Calculated properties

Calculations on potassium hexafluorocobaltate(III) (space group C2/m, no. 12) with HSE yield a sizes of the largest moments within atomic spheres (Co) of 3.22 μB and a sizes of the largest moments within atomic spheres (F) of 0.10 μB.
With r²SCAN, we obtain for MgCa4 (space group I4/m, no. 87) a mean Bader charge (Ca) of 0.84 e and a mean Bader charge (Mg) of -3.37 e.
With r²SCAN, we obtain for Mg3Ag2Zn (space group Cmmm) an absorption of a small sphere in water (400 to 700 nm) of 8.2 μm²/μm³ and an absorption of a small sphere in water (700 to 1350 nm) of 2.6 μm²/μm³.
Calculations on Au2Y7Te2 (space group Imm2, no. 44) with r²SCAN yield a magnetisation of 0.062 T and a spin polarisation at Fermi level of 18 %.
With r²SCAN, we obtain for Pd6VHf (space group P4/mmm, no. 123) a net moment of 0.2 μB/atom.
Calculations on Ru4NiV3 (space group I4/mmm, no. 139) with r²SCAN yield an absorption of a small sphere in water (400 to 700 nm) of 6.9 μm²/μm³ and an absorption of a small sphere in water (700 to 1350 nm) of 2.2 μm²/μm³.
Calculations on Rh4Cu5 (space group I4/mmm) with r²SCAN yield a nearest neighbours (Cu–Cu) of 2.54 Å and a nearest neighbours (Rh–Cu) of 2.57 Å.
Calculations on La3Sc2Zn3 (space group Immm) with r²SCAN yield an electrons per atom (filled shells, La 5d) of 2.7, a band centre from the Fermi level (filled shells, La 5d) of -1.49 eV, an electrons per atom (filled shells, La 4f) of 0.2, a band centre from the Fermi level (filled shells, La 4f) of -0.85 eV, an electrons per atom (filled shells, Sc 3d) of 1.8 and a band centre from the Fermi level (filled shells, Sc 3d) of -0.91 eV.
With r²SCAN, we obtain for Rh6Ti2H (space group Fm-3m, no. 225) an electrons per atom (filled shells, Ti 3d) of 2.7, a band centre from the Fermi level (filled shells, Ti 3d) of -2.38 eV, an electrons per atom (filled shells, Rh 4d) of 8.2, a band centre from the Fermi level (filled shells, Rh 4d) of -2.89 eV, an electrons per atom (filled shells, H 1s) of 1.1 and a band centre from the Fermi level (filled shells, H 1s) of -8.06 eV.
Calculations on Rb2OSeCl4 (space group Cmcm, no. 63) with r2SCAN+rVV10 yield a mean Bader charge (Rb) of 0.88 e, a mean Bader charge (O) of -1.00 e, a mean Bader charge (Se) of 1.64 e and a mean Bader charge (Cl) of -0.60 e.
Calculations on Ga8CoSc2 (space group P4/mmm, no. 123) with r²SCAN yield a mean Bader basin volume (Sc) of 11.1 Å³, a mean Bader basin volume (Co) of 13.6 Å³ and a mean Bader basin volume (Ga) of 17.7 Å³.
Calculations on CeIr2Si2 (space group P4/nmm) with r²SCAN yield a mean Bader charge (Ce) of 1.63 e, a mean Bader charge (Ir) of -1.78 e and a mean Bader charge (Si) of 0.97 e.